{"formula": "HfO8TiVZr", "sg": "Cmm2", "xc": "DFT-PBE", "net magnetic moment μ [Bohr magnetons per atom]": 0.08}
{"formula": "Br6Cs2MgTi", "sg": "P-3m1", "xc": "optB88-vdW", "net magnetic moment μ [Bohr magnetons per atom]": 0.20}